ThRhGa (P-62m): calculated and measured properties

Lattice constant a
- calculated, r2SCAN: 7.182 Å
- lab: 7.214 Å (Fe2P type)

Lattice constant c
- calculated, r2SCAN: 4.093 Å
- lab: 4.044 Å (Fe2P type)